CrMoAg6S8 (space group Amm2); PBEsol; average volume per atom 21.4 Å³/atom
In9Ir2Sr (space group P6/mmm), neutral In monovacancy (VIn) (10-fold site), pure-element reservoirs, 36-atom supercell; N12 (remark: doubtful: it includes the strain energy of another functional's geometry); formation energy E_f 1.22 eV
InCs2Cl5 (space group I4mm); PBEsol; CBM effective mass 0.61 m0
CuGeSiP3 (space group Cm), (010) surface, 5.6 Å film; HSE06; density of states within about 0.2 eV of the Fermi energy 0.262 states/eV per atom
ordered Cu2HgSiS2Te0.5Se1.5 (space group P1); r2SCAN; theoretical band gap E_g 0.28 eV
Ir2Co, (110) film, about 9 Å thick ({100} on the underlying cubic axes), with Rh for the outermost Co; HSE06; theoretical band gap E_g 0.00 eV
MoTiSeTe3 (space group C2/m), 2D sheet, N = 2 layers; HSE06; theoretical band gap E_g 0.00 eV
ordered InAs0.25Sb0.75 (space group C2/m); HSE06 (remark: doubtful: it includes the strain energy of another functional's geometry); ΔE_f -0.02 eV per atom